Q: What does transition-state theory on ωB97M-V//r2SCAN+rVV10 give for the reaction O-H* + SiPh(OMe)3 → O-SiPh(OMe)2* + MeOH (SiPh(OMe)3 = trimethoxy(phenyl)silane) on amorphous Al2O3 with 7.2 OH per nm² (2.22 nm² cell, gas at 10 Pa) (remark: r2SCAN+rVV10 missed its lab check on sticking probabilities; a higher saddle may lie on the way; an unconfirmed saddle; from a constrained structure, not a true saddle; one patch of a glass that a learned potential made; the saddle may be that of another motion; the slab has a lower form)?
A: The Arrhenius activation energy E_a with the adsorbed state as initial state, T = 250 °C is 1.16 eV, the log k (base 10, k in s⁻¹) for the surface reaction from the adsorbed state at 250 °C is 0.7, the log10(k_−1/s⁻¹) for the reverse step at 250 °C is 0.8 and the decadic logarithm of the reaction probability per incident molecule at 250 °C is -4.2.

Q: What does transition-state theory on r2SCAN+rVV10 give for the reaction Hf(NMe2)4 → C8H23HfN4* + H* (by C-H scission; Hf(NMe2)4 = tetrakis(dimethylamido)hafnium) at a full inhibitor layer of pinacolborane (bound by HBpin → BC6H12O2* + ½ H2; 2.7 per nm²) on bare W(110) (1.48 nm² cell, gas at 10 Pa) (remark: not checked against measurements; with estimated vibrations)?
A: The Arrhenius activation energy E_a with the adsorbed state as initial state, T = 250 °C is 2.11 eV, the log10 A (s⁻¹), reaction from the adsorbed state, 250 °C is 8.5, the log k (base 10, k in s⁻¹) for the surface reaction from the adsorbed state at 250 °C is -11.8 and the decadic logarithm of the reaction probability per incident molecule at 250 °C is -24.6.

Task: estimate the transition-state theory on ωB97M-V//r2SCAN+rVV10 result for the reaction C4H10O3P* + H2 → BuPO3H2 + H* at a full inhibitor layer of butylphosphonic acid (bound by BuPO3H2 + H* → PC4H10O3* + H2; 5.1 per nm²) on 2×1-reconstructed Si(100) with both atoms of each dimer terminated by one H apiece (1.18 nm² slab cell, gas phase at 10 Pa) (remark: r2SCAN+rVV10 missed its lab check on layers' densities and losses; an upper limit; from a constrained structure, not a true saddle; with estimated vibrations).
Answer: Arrhenius activation energy E_a with the adsorbed state as initial state, T = 250 °C 2.86 eV, log k (base 10, k in s⁻¹) for the surface reaction from the adsorbed state at 250 °C -16.6 and decadic logarithm of the reaction probability per incident molecule at 250 °C -28.8

Task: estimate the transition-state theory on r2SCAN+rVV10 result for the reaction C6H9* + H2O → hexyne + OH* at a full inhibitor layer of 3-hexyne (bound by hexyne → C6H9* + H*; 2.6 per nm²) on clean C54-TiSi2(001) (1.57 nm² slab cell, gas phase at 10 Pa) (remark: this method missed its lab check on layers' densities and losses; the slab has a lower form; with estimated vibrations).
Answer: Arrhenius activation energy E_a with the adsorbed state as initial state, T = 250 °C 0.20 eV, log10 A (s⁻¹), reaction from the adsorbed state, 250 °C 11.8, log k (base 10, k in s⁻¹) for the surface reaction from the adsorbed state at 250 °C 9.8, log10(k_−1/s⁻¹) for the reverse step at 250 °C 6.7, E_a,des of the gaseous product at 250 °C (Arrhenius) 1.63 eV and log10 of the pre-exponential factor for product desorption in s⁻¹ at 250 °C 19.4

Q: What does transition-state theory on r2SCAN+rVV10 give for the reaction [C8H17O3P]H* + HfCp(NMe2)3 → [C8H17O3P]Hf(C5H5)(NMe2)2* + HNMe2 (HfCp(NMe2)3 = (cyclopentadienyl)tris(dimethylamido)hafnium) at a full inhibitor layer of octylphosphonic acid (bound by OctPO3H2 + OH* → PC8H18O3* + H2O; 4.1 per nm²) on OH-terminated amorphous SiO2 (4.1 OH nm⁻²) (1.45 nm² slab cell, gas phase at 10 Pa) (remark: not checked against measurements; from a constrained structure, not a true saddle; one patch of a glass that a learned potential made; the slab has a lower form; with estimated vibrations)?
A: The Arrhenius activation energy E_a with the adsorbed state as initial state, T = 250 °C is 4.56 eV, the log k (base 10, k in s⁻¹) for the surface reaction from the adsorbed state at 250 °C is -33.7 and the decadic logarithm of the reaction probability per incident molecule at 250 °C is -47.3.

Task: estimate the transition-state theory on rev-vdW-DF2//r2SCAN+rVV10 result for the reaction CCTBA → Co2(CO)5(C6H10)* + CO* (CCTBA = dicobalt hexacarbonyl tert-butylacetylene) at a full inhibitor layer of aniline (bound by aniline → C6H6N* + ½ H2; 5.4 per nm²) on bare Cu(111) slab (1.48 nm² slab cell, gas phase at 10 Pa) (remark: not checked against measurements; a structure isn't fully relaxed; a surface atom is drawn up, over an unknown barrier; from a constrained structure, not a true saddle; its electronic state is in doubt; with estimated vibrations).
Answer: Arrhenius activation energy E_a with the adsorbed state as initial state, T = 250 °C 1.90 eV, log k (base 10, k in s⁻¹) for the surface reaction from the adsorbed state at 250 °C -3.6 and log10 of the forward turnover frequency in s⁻¹ at 250 °C, neglecting the reverse reaction -13.8

Task: estimate the transition-state theory on optB88-vdW//r2SCAN+rVV10 result for the reaction [C4H9S]* + Mo(CO)6 → [C4H9S]Mo(CO)5* + CO at a full inhibitor layer of butanethiol (bound by BuSH → C4H9S* + ½ H2; 5.6 per nm²) on clean TiN (100) facet (1.78 nm² slab cell, gas phase at 10 Pa) (remark: not checked against measurements; from a constrained structure, not a true saddle; its electronic state is in doubt; the reference layer relaxed to a lower form; with estimated vibrations).
Answer: Arrhenius activation energy E_a with the adsorbed state as initial state, T = 250 °C 5.14 eV and log k (base 10, k in s⁻¹) for the surface reaction from the adsorbed state at 250 °C -38.9

Q: What does transition-state theory on r2SCAN+rVV10 give for the reaction O-H* + Y(MeCp)3 → O-Y(MeCp)2* + MeCpH (Y(MeCp)3 = tris(methylcyclopentadienyl)yttrium) at a full inhibitor layer of (dimethylamino)trimethylsilane (bound by SiMe3(NMe2) + H* → SiC3H9* + C2H7N; 2.5 per nm²), less one molecule per cell, on amorphous HfO2 with 6.7 OH per nm² (1.19 nm² cell, gas at 10 Pa) (remark: not checked against measurements; one patch of a glass that a learned potential made; with estimated vibrations)?
A: The Arrhenius activation energy E_a with the adsorbed state as initial state, T = 250 °C is 1.23 eV, the log10 A (s⁻¹), reaction from the adsorbed state, 250 °C is 10.7, the log k (base 10, k in s⁻¹) for the surface reaction from the adsorbed state at 250 °C is -1.1, the log10(k_−1/s⁻¹) for the reverse step at 250 °C is 7.7 and the decadic logarithm of the reaction probability per incident molecule at 250 °C is -9.9.

Q: What does transition-state theory on r2SCAN+rVV10 give for the reaction pyridine → C5H4N* + H* (by C-H scission, on the surface's metal atoms) on clean c-TaN(100), distorted (1.54 nm² slab cell, gas phase at 10 Pa) (remark: this method missed its lab check on sticking probabilities; a structure isn't fully relaxed; the ideal slab's distortion is peculiar to this cell)?
A: The Arrhenius activation energy E_a with the adsorbed state as initial state, T = 250 °C is 1.28 eV, the log10 A (s⁻¹), reaction from the adsorbed state, 250 °C is 14.2, the log k (base 10, k in s⁻¹) for the surface reaction from the adsorbed state at 250 °C is 1.8 and the decadic logarithm of the reaction probability per incident molecule at 250 °C is 0.0.

Task: estimate the transition-state theory on optB88-vdW//r2SCAN+rVV10 result for the reaction Co(CO)3(NO) → O* + C3CoNO3* on bare Co(0001) slab (0.84 nm² slab cell, gas phase at 10 Pa) (remark: r2SCAN+rVV10 missed its lab check on sticking probabilities; with estimated vibrations).
Answer: Arrhenius activation energy E_a with the adsorbed state as initial state, T = 250 °C 0.61 eV, log k (base 10, k in s⁻¹) for the surface reaction from the adsorbed state at 250 °C 7.0, log10(k_−1/s⁻¹) for the reverse step at 250 °C -10.9 and decadic logarithm of the reaction probability per incident molecule at 250 °C 0.0

Q: What does transition-state theory on optB88-vdW//r2SCAN+rVV10 give for the reaction O-H* + MoCl5 → O-MoCl4* + HCl on Si-OH/Ge-H-terminated Si0.5Ge0.5(100), every dimer having OH on its Si and H on its Ge, on alternate sides of the row (1.22 nm² slab cell, gas phase at 10 Pa) (remark: r2SCAN+rVV10 missed its lab check on sticking probabilities; one random arrangement of the alloy)?
A: The Arrhenius activation energy E_a with the adsorbed state as initial state, T = 250 °C is 0.57 eV, the log k (base 10, k in s⁻¹) for the surface reaction from the adsorbed state at 250 °C is 6.8, the log10(k_−1/s⁻¹) for the reverse step at 250 °C is 9.8 and the decadic logarithm of the reaction probability per incident molecule at 250 °C is 0.0.

Q: What does transition-state theory on rev-vdW-DF2//r2SCAN+rVV10 give for the reaction Ru(dmpd)* + H2 → RuH(dmpd)* + H* (with that H on an atom that held the fragment) on hydroxylated monoclinic ZrO2(-111), with 4.5 bridging OH per nm², carrying the product of O-H* + Ru(dmpd)2 → O-Ru(dmpd)* + Hdmpd (1.33 nm² cell, gas at 10 Pa) (remark: not checked against measurements; includes a rearrangement of the surface; the precursor's own reaction is doubtful)?
A: The Arrhenius activation energy E_a with the adsorbed state as initial state, T = 250 °C is 0.81 eV, the log k (base 10, k in s⁻¹) for the surface reaction from the adsorbed state at 250 °C is 6.0 and the log10 of the forward turnover frequency in s⁻¹ at 250 °C, neglecting the reverse reaction is -2.3.

Task: estimate the transition-state theory on rev-vdW-DF2//r2SCAN+rVV10 result for the reaction Si(NCO)4 → Si(NCO)3* + NCO* at a full inhibitor layer of (dimethylamino)trimethylsilane (bound by SiMe3(NMe2) → SiC5H14N* + ½ H2; 1.9 per nm²), less one molecule per cell, on bare Ru(0001) slab (1.57 nm² slab cell, gas phase at 10 Pa) (remark: not checked against measurements; an unconfirmed saddle; with estimated vibrations).
Answer: Arrhenius activation energy E_a with the adsorbed state as initial state, T = 250 °C 1.55 eV, log k (base 10, k in s⁻¹) for the surface reaction from the adsorbed state at 250 °C -1.9, log10(k_−1/s⁻¹) for the reverse step at 250 °C 7.7 and log10 of the forward turnover frequency in s⁻¹ at 250 °C, neglecting the reverse reaction -1.9

Q: What does transition-state theory on optB88-vdW//r2SCAN+rVV10 give for the reaction [C2H4S2]H* + Ru(EtCp)2 → [C2H4S2]Ru(EtCp)* + EtCpH (Ru(EtCp)2 = bis(ethylcyclopentadienyl)ruthenium) at a full inhibitor layer of 1,2-ethanedithiol (bound by ethanedithiol + NH2* → C2H5S2* + NH3; 3.4 per nm²), less one molecule per cell, on amorphous Si3N4 with 4.3 NH2 and 4.3 NH per nm² (1.16 nm² cell, gas at 10 Pa) (remark: not checked against measurements; a lower path may exist; its edge-sharing tetrahedra may be unusually reactive; one patch of a glass that a learned potential made; the reference layer relaxed to a lower form; the slab has a lower form; with estimated vibrations)?
A: The Arrhenius activation energy E_a with the adsorbed state as initial state, T = 250 °C is 1.53 eV, the log k (base 10, k in s⁻¹) for the surface reaction from the adsorbed state at 250 °C is -0.9, the log10(k_−1/s⁻¹) for the reverse step at 250 °C is 4.0 and the log10 of the forward turnover frequency in s⁻¹ at 250 °C, neglecting the reverse reaction is -5.5.

Task: estimate the transition-state theory on optB88-vdW//r2SCAN+rVV10 result for the reaction HfCp(NMe2)3 → C11H22HfN3* + H* (by C-H scission, on the surface's metal atoms; HfCp(NMe2)3 = (cyclopentadienyl)tris(dimethylamido)hafnium) on Mo(110) with a (2×1) overlayer of 0.5 ML O in threefold hollow sites (1.12 nm² slab cell, gas phase at 10 Pa) (remark: r2SCAN+rVV10 missed its lab check on sticking probabilities; a lower path may exist; crowded by its periodic images; other bonds change too; with estimated vibrations).
Answer: Arrhenius activation energy E_a with the adsorbed state as initial state, T = 250 °C 0.55 eV and log k (base 10, k in s⁻¹) for the surface reaction from the adsorbed state at 250 °C 9.4

Q: What does transition-state theory on r2SCAN+rVV10 give for the reaction C4H9S* + H2 → BuSH + H* at a full inhibitor layer of butanethiol (bound by BuSH + OH* → C4H9S* + H2O; 3.8 per nm²) on disordered RuO2 on Ru(0001) with an OH density of 3.8 nm⁻² (ruthenium native-oxide model) (1.57 nm² slab cell, gas phase at 10 Pa) (remark: this method missed its lab check on layers' densities and losses; a structure isn't fully relaxed; its electronic state is in doubt; one patch of a glass that a learned potential made)?
A: The Arrhenius activation energy E_a with the adsorbed state as initial state, T = 250 °C is 1.17 eV, the log10 A (s⁻¹), reaction from the adsorbed state, 250 °C is 13.2, the log k (base 10, k in s⁻¹) for the surface reaction from the adsorbed state at 250 °C is 2.0 and the decadic logarithm of the reaction probability per incident molecule at 250 °C is -12.6.